DFT results

Formula & Symmetry & Functional & Result \\
\hline
BaMg$_2$NiZn & P4/mmm, tetragonal & DFT-r2SCAN & mean Bader charge on barium atoms 0.99 e; mean Bader charge on magnesium atoms 1.15 e; mean Bader charge on nickel atoms -2.86 e; mean Bader charge on zinc atoms -0.43 e \\
Ag$_4$Sn$_2$Se$_5$ & R$\bar{3}$m, rhombohedral & r2SCAN+rVV10 & ε′(633 nm) 11; absorptive part ε$_2$ of the complex permittivity for 633 nm light 8.7 \\
K2SeCl8 & C2/m & DFT-HSE06 & computed smallest valence-to-conduction band separation at the same k-point 2.87 eV; computed band gap including spin-orbit coupling 2.79 eV \\
RbHPo & Amm2, orthorhombic & r2SCAN+rVV10 & computed energy gap 0.00 eV \\
YTa2Fe3 & P4/mmm & DFT-r2SCAN & colour parameter L* 77; a* value 1; b* coordinate in CIELAB colour space 1; chroma in the CIE L*a*b* colour space 1 \\
Ni2TeSe & Amm2 & DFT-r2SCAN & colour parameter L* 79; a* value -2; b* coordinate in CIELAB colour space 11; chroma in the CIE L*a*b* colour space 11 \\
Th$_2$SbON & I$\bar{4}$m2, tetragonal & r2SCAN shifted to the HSE06 gap with spin–orbit coupling & n$_∞$ 3.55; ε$_{inf}$ 12.6; n at 589 nm 3.34; long-wavelength Δn 0.624; birefringence (λ = 589 nm) 0.496; photon energy at which the direct absorption coefficient reaches 1 μm⁻¹ 0.87 eV \\
SrCoAsO6 & P312 & r2SCAN+U & m*$_{DOS}$ (electrons) 6.7 m0; effective conduction band density of states (300 K) 4.3e+20 cm⁻³; E(next same-spin CB) − E(lowest CB) 0.01 eV; hole mass 3.0 m0; hole DOS effective mass 4.1 m0; N$_V$ (300 K) 2.1e+20 cm⁻³ \\
Sr4Au3Zn & Pmm2 & DFT-r2SCAN & main component V$_{zz}$ of the EFG tensor at Zn 3.99 ×10²¹ V/m²; (V$_{xx}$ − V$_{yy}$)/V$_{zz}$ at the Zn site 0.54; absolute value of the nuclear quadrupole coupling constant of zinc 11.8 MHz; highest NQR transition frequency for Zn 3.36 MHz \\
gallium & P$\bar{1}$, triclinic & DFT-r2SCAN & optical absorption per unit volume of a small spherical particle in water between 400 and 700 nm 3.7 μm²/μm³; optical absorption per unit volume of a small spherical particle in water between 700 and 1350 nm 1.5 μm²/μm³ \\
La$_2$IrPd$_3$Sb$_4$ & P$\bar{4}$m2, tetragonal & DFT-r2SCAN & optical reflectivity R at 450 nm 44 %; optical reflectivity R at 550 nm 47 %; optical reflectivity R at 633 nm 49 %; optical reflectivity R at 650 nm 48 % \\
Li2MgZnAs2 & P-4m2 & DFT-HSE06 & computed smallest valence-to-conduction band separation at the same k-point 1.80 eV; computed band gap including spin-orbit coupling 1.72 eV \\